First-principles data

crystal, space group, functional, remark, magnetic moment per atom [μ_B/atom]
AlInN2, Pna2_1, HSE06 hybrid DFT, -, 0.00
Rh2Mo2Ti2C2N, P6_3mc, r2SCAN meta-GGA, -, 0.00
SnIn2MgN4, Pc, r2SCAN+rVV10, -, 0.00
ScHfBi2, P-3m1, r2SCAN+rVV10, -, 0.00
InPd5Y, Cmmm, r2SCAN meta-GGA, -, 0.00
Ta4TiC5, R-3m, r2SCAN meta-GGA, -, 0.00
Mg2CuLiTe2I2, P-42_1m, HSE06 hybrid DFT, -, 0.00
KH2S3, P1, r2SCAN+rVV10, -, 0.00
AlMgGeN3, Cc, r2SCAN meta-GGA, -, 0.00
Ta2MnCu3K6Se4S8, Fddd, r2SCAN meta-GGA, the magnetic order is undecided, 0.08
CsGaS3, P21/c, r2SCAN meta-GGA, -, 0.00
TcMoCsO7, Pmn2_1, r2SCAN+U+rVV10, -, 0.00